{"formula": "Al1 N1", "case": "Na on the Al site (Na_{Al})", "xc": "r2SCAN with HSE06 band edges", "remark": "further charges may be stable", "emission FWHM at 300 K for electron capture in charge state -1 [eV]": 0.59}
{"formula": "Sr3CaO4", "sg": "Cmmm", "case": "Ca vacancy, in the growth that favours it most", "xc": "r2SCAN with HSE06 band edges", "E_form at the VBM (q = +2) [eV]": 3.10, "E_form at the VBM (q = -1) [eV]": 3.83, "E_form at the VBM (q = -2) [eV]": 5.28}